Simulation summary

[PBEsol] ordered LiAlSe₁.₅Te₀.₅ (No. 5): formation energy per atom = -0.95 eV atom⁻¹
[HSE06] Ag₃BiS₄ (No. 121): formation energy per atom = -0.08 eV atom⁻¹
[r2SCAN+D3(BJ)] NbSn₂S₆ (No. 148): formation energy per atom = -0.75 eV atom⁻¹
[PET-OMAD-S (machine-learned potential)] Ag2ZnSiSe4 (Pc): average volume per atom = 23.5 Å3/atom
[r²SCAN] Nb₅Zn (No. 65): calculated density = 8.449 g/cm^3, ⟨d_NN⟩ = 2.798 angstrom, unit cell dimension a = 4.500 angstrom, lattice parameter b = 13.50 angstrom, length of lattice vector c = 3.430 angstrom, average of the 14 shortest interatomic distances from the Zn site = 3.003 angstrom
[LDA] Ba7SrSi16 (Pm) (remark: doubtful: it includes the strain energy of another functional's geometry): energy of mixing ΔE_mix (reference states: BaSi₂ and SrSi₂, both in space group Pnma) = -1.698 meV atom⁻¹
[GFN1-xTB (tight binding)] ordered AlP₀.₂₅As₀.₇₅ (No. 160), +2% isotropic strain within the (0001) plane: average volume per atom = 22.2 Å3/atom
[PET-OMat-S (machine-learned potential)] ordered Ta₀.₅Nb₀.₅Au (No. 123): average volume per atom = 17.7 Å3/atom
[PET-OMat-S (machine-learned potential)] VTaCN (No. 157): formation energy per atom = -0.62 eV atom⁻¹
[PBEsol] half-Heusler ZrRhSb: bulk modulus B_0 = 152 GPa
[PBEsol+D3(BJ)] Ga₅As₃Se₃ (No. 25), in the Ga₅P₃Se₃ lattice: calculated VBM–CBM gap = 0.68 eV [expt.: unstrained Ga2.5As1.5Se1.5 (alloy, sphalerite, F-43m): band gap = 1.6 eV (conductivity and Hall vs temperature)]
[DD-r2SCANH] Zn4As2IBr (I-4), -1.6% biaxial strain in the (100) plane: calculated VBM–CBM gap = 2.58 eV
[PBEsol] ordered Cs₂CaMg₀.₅Zn₀.₅As₂ (No. 121): electron effective mass = 0.17 m_0
[r²SCAN] BaAlGaSe₄ (No. 40), +3% strain along [001], no Poisson relaxation: strain energy E_s = 6.562 meV atom⁻¹, applied uniaxial stress (σ > 0 for tension) = 2.373 GPa
[DD-RSH-CAM] ordered ZnS₀.₂₅Te₀.₇₅ (No. 25): calculated VBM–CBM gap = 2.20 eV
[PBEsol] Zr₂PtPdAl₂ (No. 187): average volume per atom = 16.8 Å3/atom